LAK with a full core hole on r2SCAN geometries predicts that an O atom (neighbours Ga at 1.82 Å (which has 4 O), In at 2.10 Å (4 O), In at 2.11 Å (6 O)) in amorphous InGaZnO4 (defect-free, quenched sample 7, 1 eV broadening, energy scale calibrated to ZnO's measured peak) (remark: not checked against measurements; a learned potential made the glass) has a X-ray absorption cross-section σ at O K-edge peak 1 of 3 of 0.90 Mb, an O K-edge XANES peak height (absolute cross section, 2nd of 3 peaks) of 0.96 Mb and an O K-edge NEXAFS cross section at the 3rd of 3 maxima of 0.32 Mb.